| formula | space group | case | experimental value | method | result |
|---|---|---|---|---|---|
| CdZn<sub>4</sub>Te<sub>4</sub>S | Imm2 | - | - | r²SCAN+rVV10 | theoretical density 5.56 g cm⁻³; energy relative to competing phases 28 meV atom⁻¹; cohesive energy of the solid 2.71 eV per atom |
| NaBeSb | P6<sub>3</sub>/mmc | - | density 3.71 g/cm³ (Ni2In type, directly measured density) | r²SCAN | theoretical density 3.68 g cm⁻³; energy relative to competing phases 3 meV atom⁻¹; cohesive energy of the solid 2.78 eV per atom |
| Mg3SbN | Pm-3m | - | - | r²SCAN | theoretical density 4.24 g cm⁻³; energy relative to competing phases -35 meV atom⁻¹; cohesive energy of the solid 3.25 eV per atom |
| rock-salt lanthanum monotelluride | Fm-3m | - | density 6.68 g/cm³ (cubic, theoretical density) | LDA | theoretical density 6.93 g cm⁻³; energy relative to competing phases -102 meV atom⁻¹; D(E<sub>F</sub>) 0.71 per eV per atom |
| HfTiAs | I4/mmm | - | - | r²SCAN | theoretical density 9.67 g cm⁻³; energy relative to competing phases 6 meV atom⁻¹; cohesive energy of the solid 5.63 eV per atom; D(E<sub>F</sub>) 0.44 per eV per atom |
| Er<sub>3</sub>InS<sub>6</sub> | Pnnm | - | - | r²SCAN | theoretical density 6.45 g cm⁻³; energy relative to competing phases 23 meV atom⁻¹ |
| cobalt metasilicate | Pbca | - | density 4.222 g/cm³ (orthopyroxene) | r²SCAN | theoretical density 4.25 g cm⁻³; cohesive energy of the solid 5.83 eV per atom |
| AuScS<sub>2</sub> | R-3m | - | - | r²SCAN+rVV10 | theoretical density 5.68 g cm⁻³; cohesive energy of the solid 4.91 eV per atom |
| Y<sub>3</sub>C<sub>2</sub> | P-3m1 | - | - | r²SCAN+D4 | theoretical density 4.59 g cm⁻³; energy relative to competing phases 10 meV atom⁻¹; D(E<sub>F</sub>) 0.34 per eV per atom |
| CePdSb | P6<sub>3</sub>/mmc | - | - | r²SCAN | theoretical density 8.20 g cm⁻³; energy relative to competing phases -84 meV atom⁻¹; cohesive energy of the solid 4.73 eV per atom |
| AgAlTe2 | I-42d | - | - | r²SCAN | theoretical density 5.27 g cm⁻³; energy relative to competing phases -46 meV atom⁻¹; cohesive energy of the solid 3.19 eV per atom |
| tetradymite-type Sb<sub>2</sub>Te<sub>2</sub>Se | - | - | - | optB86b-vdW | theoretical density 6.22 g cm⁻³; energy relative to competing phases -10 meV atom⁻¹ |
| Ti<sub>16</sub>N<sub>15</sub> | Im-3m | spin-restricted | - | r²SCAN | theoretical density 5.35 g cm⁻³; cohesive energy of the solid 6.64 eV per atom; D(E<sub>F</sub>) 0.471 per eV per atom |
| LiTiNbO<sub>5</sub> | Pnma | - | - | r²SCAN | theoretical density 4.03 g cm⁻³; energy relative to competing phases 25 meV atom⁻¹; cohesive energy of the solid 6.33 eV per atom |
| BeCdSn<sub>2</sub>P<sub>4</sub> | I-4 | - | - | r²SCAN | theoretical density 4.44 g cm⁻³; energy relative to competing phases 28 meV atom⁻¹; cohesive energy of the solid 3.33 eV per atom |
| Co<sub>5</sub>Al<sub>6</sub> | Immm | - | - | GGA-PBEsol | theoretical density 5.69 g cm⁻³; energy relative to competing phases 34 meV atom⁻¹; D(E<sub>F</sub>) 0.44 per eV per atom |